LaCrCl2F4 in I4/mmm
functional: HSE12s
calculated E$_{gap}$: 4.75 eV

monoclinic F$_4$Ge in No. 15
functional: HSE06+D3
m$_e$*: 0.73 m_0